Calculated properties

slab model of the orthorhombic Pca21 Hf$_{0.5}$Zr$_{0.5}$O$_2$ (010) surface (free-standing, 8 cation layers), polar axis c, Hf and Zr in alternate planes, in-plane lattice relaxed, with areas as cut, bare | r²SCAN+rVV10 (remark: not checked against measurements) | polar displacement in the film's middle as a share of the bulk's (along the bulk's direction): 104 % | polar displacement of the cations relative to the anions in the film's middle (in-plane magnitude): 0.300 Å | polar displacement of the cations relative to the anions in the film's middle (out-of-plane magnitude): 0.000 Å